We ran DFT-r2SCAN on a (131) slab of Mn$_{2}$Rh (space group Cmcm) and found that its WF is 4.58 eV.

We ran DFT-r2SCAN on Li$_{2}$SrCl$_{4}$ (space group I$\bar{4}$2d) and found that its modulus of rigidity (G) is 11 GPa and its elastic modulus (E) is 30 GPa.

When TiTaRu$_{2}$ (space group Fm$\bar{3}$m) is calculated with the RPA on formation and cohesion (on r²SCAN's orbitals) (remark: from hcp Ti), the ΔE$_{f}$^RPA is -0.543 eV atom⁻¹.

When Ti$_{3}$Zn (space group Pm$\bar{3}$m) is calculated with DFT-r2SCAN, the modulus of rigidity (G) is 55 GPa and the elastic modulus (E) is 142 GPa.